Compound & Space group & System & Functional & Remark & ⁷⁵As isotropic hfcc [MHz] & ⁷⁵As anisotropic HFCC (A∥ − A_iso)/2 [MHz] \\
\hline
zinc blende gallium(III) arsenide & F-43m, no. 216 & W_Ga center, charge 0, spin 1/2, about D2d symmetry, nucleus: As with 4 Ga at 2.45 to 2.46 Å, 4.7 Å from the atom with the most spin, mean of 4 alike & DD-PBE0 on HSE06 geometries & the ground state is unsure; the isotropic part lacks core polarization & 5.54 & 0.64 \\